DFT results

C₁₄H₁₈N₂O₅Zn in C2/c / r2SCAN+rVV10 / NN H–O separation: 0.99 Å / NN H–C separation: 1.08 Å / NN C–O separation: 1.25 Å / shortest C–C distance: 1.39 Å / NN N–C separation: 1.48 Å / NN Zn–O separation: 2.02 Å
Co₂Pt₂GeSi in P4mm / DFT (r2SCAN) / NN Co–Si separation: 2.28 Å / NN Pt–Si separation: 2.35 Å / NN Co–Ge separation: 2.38 Å / NN Pt–Ge separation: 2.47 Å
AgIrVO₆ in P-31c / DFT (r2SCAN) / NN V–O separation: 1.88 Å / NN Ir–O separation: 1.93 Å / NN Ag–O separation: 2.31 Å
Co₂Pd₉Pt in P4/mmm / DFT (r2SCAN) / NN Co–Pd separation: 2.70 Å / shortest Pd–Pd distance: 2.71 Å / NN Pd–Pt separation: 2.73 Å
K₈SnSb₄ in Fd-3m / r2SCAN+rVV10 / NN Sn–Sb separation: 2.90 Å / NN K–Sn separation: 3.51 Å / NN K–Sb separation: 3.61 Å
CsLiDy₂S₄ in Cmcm / r2SCAN+rVV10 / NN Li–S separation: 2.34 Å / NN Dy–S separation: 2.71 Å / NN Cs–S separation: 3.35 Å
CaPt₃Cu₂ in P6/mmm / DFT (r2SCAN) / NN Pt–Cu separation: 2.56 Å / NN Ca–Cu separation: 3.09 Å
LaPt in Cmcm / DFT (r2SCAN) / NN La–Pt separation: 3.05 Å
NiCuGa₆ in Cmmm / DFT (r2SCAN) / NN Ni–Ga separation: 2.42 Å / NN Cu–Ga separation: 2.47 Å
La5CoBi2 in Pbam / r2SCAN+rVV10 / NN La–Co separation: 2.47 Å / NN La–Bi separation: 3.38 Å
Li2NdReN4 in Pmn21 / DFT (r2SCAN) / NN Re–N separation: 1.81 Å / NN Li–N separation: 2.00 Å / NN Nd–N separation: 2.44 Å
RbKTl₂I₈ in I-4 / r2SCAN+rVV10 / NN Tl–I separation: 2.81 Å / NN K–I separation: 3.56 Å / NN Rb–I separation: 3.62 Å